First-principles data

Within PBE0@PBE, AlGa2P3 (space group P3m1) is found to have a computed band-gap energy of 2.88 eV.

Within r2SCAN+D3(BJ), SnPbCSi (space group Pm) (m/n superlattice, m = 4, n = 4) is found to have a computed band-gap energy of 0.00 eV.